Hg2GeSe4 (space group I-4) by ensemble Monte Carlo (on r2SCAN's valleys corrected by HSE06) => electron v<sub>avg</sub> from x = 0 to 50 nm under an applied field of 20 kV/cm 1.25 10⁷ cm/s, electron drift velocity at 20 kV/cm 1.391 10⁷ cm/s